Calculated properties

- amorphous InGaZnO4, O atom (bonded to 2 Ga and 2 Zn; to 1 Ga and 2 Zn without the defect; 3.22 Å from the defect) at an O vacancy (charge +2; the missing O was bonded to 3 In and 1 Ga; nearest metals Ga at 2.1 Å, In at 2.3 Å, In at 2.4 Å, In at 2.5 Å and Zn at 3.1 Å): r²SCAN (remark: such values missed their lab check; a learned potential made the glass; includes a lasting rearrangement of the glass) ¹⁷O quadrupole coupling C_Q (eQV_zz/h) 3.19 MHz, EFG tensor asymmetry 0.52